CaF$_2$ (space group Fm$\bar{3}$m), Y on the Ca site neighboring the H interstitial (Y$_\text{Ca}$–H$_\text{i}$) by DFT-HSE06 (remark: Y_Ca–H_i(+2) is lower with its parts further apart; shallow levels aren't counted) -> highest thermodynamically stable charge state 2 e